Calculated properties

At the LDA level, polar orthorhombic (Pca21) HfO2 with Ba on 3.12% of the cation sites and compensating vacancies on 1.56% of the O sites ((001) film at 0% biaxial strain, one quasi-random Hf31BaO63 cell) (remark: not checked against measurements) shows a calculated band gap (counting any defect levels) of 3.91 eV.
According to HSE06 on r2SCAN+rVV10 geometries, Lu-doped wurtzite AlN with Lu on 16.7% of cation sites ((0001) film, equibiaxial strain -1%, one SQS realization, cell contents Al40Lu8N48) (remark: this method missed its lab check) has a calculated band gap (counting any defect levels) of 4.98 eV.
At the HSE06 on r2SCAN+rVV10 geometries level, perovskite-phase CaZrO3 (P21/m phase, (001) film, biaxial strain of -3%) (remark: not checked against measurements) shows a calculated band gap of 5.67 eV.
At the HSE06 on r2SCAN+rVV10 geometries level, Zn-Hf co-doped wurtzite AlN with 8.33% Zn and 8.33% Hf on the cation sites ((0001) film, equibiaxial strain +1%, one SQS realization, cell contents Al40Zn4Hf4N48) (remark: this method missed its lab check) shows a calculated band gap (counting any defect levels) of 3.72 eV.
According to HSE06 on r2SCAN+rVV10 geometries, Zr-doped t-HfO2 (P42/nmc) at 75% of cation sites, with dopants filling successive neighbouring cation planes perpendicular to the polar-phase b axis (unstrained Zr24Hf8O64 supercell) has a calculated band gap (counting any defect levels) of 5.81 eV.
At the HSE06 on r2SCAN+rVV10 geometries level, Gd-doped polar orthorhombic ZrO2 (Pca2₁) with Gd on 6.25% of cation sites and charge-compensating vacancies on 1.56% of O sites ((111) thin film, in-plane biaxial strain +1%, one Zr30Gd2O63 quasirandom supercell, homogeneous ferroelectric switching along the polar/spacer layer-exchange path) (remark: 4f levels left out) shows a calculated band gap (at the transition state) of 5.38 eV.
According to r2SCAN+rVV10, ZrO2:Ba (6.25 cat%) in the monoclinic P21/c phase with compensating V_O on 3.12% of sites (coherent with the (111) plane of the polar phase at -2% biaxial strain, in its own most stable orientation, one SQS supercell (Zr30Ba2O62)) (remark: not checked against measurements) has a calculated band gap (counting any defect levels) of 4.13 eV.
According to LDA, monoclinic (P21/c) ZrO2 with Er on 6.25% of the cation sites and compensating vacancies on 1.56% of the O sites (clamped to the polar phase's (001) plane at 0% biaxial strain, in its own lowest orientation, one quasi-random Zr30Er2O63 cell) (remark: not checked against measurements; 4f levels left out) has a calculated band gap (counting any defect levels) of 3.57 eV.